First-principles data

When the etch step (*O)SiF3 + H2O(g) → *OH + SiF3(OH)(g) (H2O breaking the last Si-O back bond; once the site has reacted with 2 HF) on non-crystalline SiO$_{2}$ with free OH at an areal density of 1.4 nm⁻² (scission of the 1.59 Å bond at the Si with starting bonds Si-F 1.56, 1.57, 1.58 Å and Si-O 1.59 Å, in-plane cell area 1.45 nm²) is calculated with HSE06-D3(BJ)//r2SCAN+rVV10 (remark: one patch of a glass that a learned potential made; one site of one small amorphous model; the surface is metastable, as it has a lower form), the E$_{LUMO}$ − E$_{vac}$ of the slab (after the step, any gaseous product desorbed) is -1.64 eV.